At the r²SCAN+U level, Ba3Y2Cu2PtO10 (space group C2/m, monoclinic) shows a ΔHf of -2.49 eV per atom.